First-principles data

| Compound | Space group | Method | Result |
|---|---|---|---|
| Nb₅Te | Cmmm | the RPA on the volume (on r2SCAN's orbitals) | volume by the RPA 18.33 Å³ per atom |
| MnSnO₃ | R3c | HSE06 | mean altermagnetic splitting in HSE06 0.0352 eV |
| Zr₃Si₂ | P4/mbm | revTPSS | net magnetic moment 0.00 μB per atom |
| LiY₂TlO | P4/mmm | r²SCAN | formation energy -1.56 eV per atom |